{"formula": "HfZrO4 (hafnium zirconate)", "sg": "Pc", "case": "lanthanum–strontium complex (La(Zr)–Sr(Hf)), polar orthorhombic phase, Hf and Zr in alternate (001) planes, charge 0, spin 1/2, about C1 symmetry, nucleus: Hf with 7 O at 2.06 to 2.23 Å, 3.19 Å from the atom with the most spin", "xc": "DD-PBE0 on HSE06 geometries", "remark": "the defect's images may have set the spin's place", "net spin on the atom (in its Voronoi cell) [electrons]": -0.006}
{"formula": "rutile tin(IV) oxide", "case": "gallium–vacancy complex (Ga(Sn)–V(O)), charge +2, spin 1/2, about Cs symmetry, nucleus: Sn with 6 O at 2.04 to 2.08 Å, 4.7 Å from the atom with the most spin", "xc": "DD-PBE0 on HSE06 geometries", "net spin on the atom (in its Voronoi cell) [electrons]": 0.000}
{"formula": "β-trisilicon tetranitride", "sg": "P6_3/m", "case": "aluminum–boron complex (Al(Si)–B(Si)), charge -1, spin 1/2, about Cs symmetry, nucleus: Si with 4 N at 1.73 to 1.76 Å, 3.22 Å from the atom with the most spin, mean of 2 alike", "xc": "r2SCAN on HSE06 geometries", "net spin on the atom (in its Voronoi cell) [electrons]": 0.000}
{"formula": "hexagonal lanthanum sesquioxide", "case": "titanium-on-lanthanum substitution, charge 0, spin 1/2, about Cs symmetry, nucleus: La with 7 O at 2.34 to 2.73 Å, 3.42 Å from the atom with the most spin, mean of 2 alike", "xc": "r2SCAN on HSE06 geometries", "net spin on the atom (in its Voronoi cell) [electrons]": 0.003}
{"formula": "wurtzite GaN", "sg": "P63mc", "case": "Fe on Ga's site next to P on N's site, charge 0, spin 5/2, about C3v symmetry, nucleus: P with 3 Ga at 2.22 Å and 1 Fe at 2.25 Å, part of the defect, 2.25 Å from the atom with the most spin", "xc": "DD-PBE0 on HSE06 geometries", "net spin on the atom (in its Voronoi cell) [electrons]": 0.191}
{"formula": "monoclinic hafnium(IV) oxide", "sg": "P2_1/c", "case": "tungsten–vacancy complex (W(Hf)–V(O)), charge +1, spin 1/2, on the O site with 4 Hf at a mean 2.20 Å, about C1 symmetry, nucleus: W with 6 O at 1.94 to 2.21 Å, part of the defect and with the most spin", "xc": "r2SCAN on HSE06 geometries", "net spin on the atom (in its Voronoi cell) [electrons]": 0.809}
{"formula": "α-aluminum(III) oxide", "case": "carbon–yttrium complex (C(Al)–Y(Al)), charge +2, spin 1/2, about C1 symmetry, nucleus: Y with 6 O at 2.02 to 2.38 Å, part of the defect, 4.23 Å from the atom with the most spin", "xc": "DD-PBE0 on HSE06 geometries", "net spin on the atom (in its Voronoi cell) [electrons]": 0.001}
{"formula": "4H-SiC", "sg": "P63mc", "case": "P on C's site next to vanadium (V, which isn't a vacancy) on Si's site, 4H polytype, charge +1, spin 1/2, on the quasi-cubic site of C and the quasi-cubic site of Si, about Cs symmetry, nucleus: V with 4 C at 1.89 to 2.40 Å, 1 P at 2.31 Å and 1 Si at 2.63 Å, part of the defect and with the most spin", "xc": "r2SCAN on HSE06 geometries", "net spin on the atom (in its Voronoi cell) [electrons]": 0.922}
{"formula": "monoclinic zirconium(IV) oxide", "case": "fluorine–hafnium complex (F(O)–Hf(Zr)), charge 0, spin 1/2, on the O site with 3 Zr at a mean 2.09 Å, about C1 symmetry, nucleus: Hf with 6 O at 2.04 to 2.24 Å and 1 F at 2.12 Å, part of the defect, 4.18 Å from the atom with the most spin", "xc": "DD-PBE0 on HSE06 geometries", "net spin on the atom (in its Voronoi cell) [electrons]": 0.002}
{"formula": "cubic yttrium sesquioxide", "case": "copper-on-yttrium substitution, charge 0, spin 1, on the Y site with 6 O at a mean 2.28 Å, about S6 symmetry, nucleus: Y with 6 O at 2.24 to 2.33 Å, 3.97 Å from the atom with the most spin, mean of 6 alike", "xc": "PBEsol on HSE06 geometries", "net spin on the atom (in its Voronoi cell) [electrons]": 0.004}
{"formula": "rutile (titanium(IV) oxide)", "case": "aluminum–hydrogen complex (Al(Ti)–H(i)), charge +1, spin 1/2, about C1 symmetry, nucleus: O with 3 Ti at 1.90 to 2.12 Å, 2.73 Å from the atom with the most spin", "xc": "r2SCAN on HSE06 geometries", "net spin on the atom (in its Voronoi cell) [electrons]": 0.036}
{"formula": "zinc-blende GaP", "sg": "F-43m", "case": "Cr on Ga's site, charge -2, spin 5/2, about Td symmetry, nucleus: Ga with 4 P at 2.31 to 2.38 Å, 3.83 Å from the atom with the most spin, mean of 12 alike", "xc": "HSE", "net spin on the atom (in its Voronoi cell) [electrons]": 0.026, "net s spin on the atom (in its PAW sphere) [electrons]": 0.011, "net p spin on the atom (in its PAW sphere) [electrons]": 0.007, "net d spin on the atom (in its PAW sphere) [electrons]": 0.003}
{"formula": "zinc-blende SiGe", "case": "nickel-on-silicon substitution, an ordered alloy, charge +1, spin 1/2, about C3v symmetry, nucleus: Ge with 1 Ni at 2.34 Å and 3 Si at 2.39 to 2.43 Å, 2.34 Å from the atom with the most spin, mean of 3 alike", "xc": "PBEsol on HSE06 geometries", "remark": "sensitive to the k-mesh", "net spin on the atom (in its Voronoi cell) [electrons]": 0.028}
{"formula": "alpha-quartz SiO2", "sg": "P3221", "case": "S on O's site next to Zr on Si's site, charge +1, spin 1/2, about C1 symmetry, nucleus: Si with 3 O at 1.60 Å and 1 S at 2.13 Å, 2.13 Å from the atom with the most spin", "xc": "PBEsol on HSE06 geometries", "net spin on the atom (in its Voronoi cell) [electrons]": 0.009}
{"formula": "zircon-type hafnium(IV) silicate", "case": "tin-on-hafnium substitution, charge +1, spin 1/2, about C1 symmetry, nucleus: Hf with 8 O at 2.05 to 2.28 Å, 2.12 Å from the atom with the most spin", "xc": "r2SCAN on HSE06 geometries", "net spin on the atom (in its Voronoi cell) [electrons]": -0.011}
{"formula": "diamond cubic Si", "sg": "Fd-3m", "case": "Zn on Si's site next to interstitial Li, charge 0, spin 1/2, about C1 symmetry, nucleus: Si with 3 Si at 2.33 to 2.37 Å, 1 Zn at 2.45 Å and 1 Li at 2.65 Å, 3.85 Å from the atom with the most spin", "xc": "r2SCAN on HSE06 geometries", "remark": "probably depends on the cell's size", "net spin on the atom (in its Voronoi cell) [electrons]": 0.083}